When a neutral Pt vacancy in Nb2PtNi (P4/mmm) (32-atom cell) is calculated with HSE, the density of states within about 0.4 eV of the Fermi level is 0.607 states/eV per atom. We ran HSE03 on Ir<sub>5</sub>Ta(010) surface (Cmmm, No. 65) (5.8 Å thick) and found that its work function is 5.00 eV.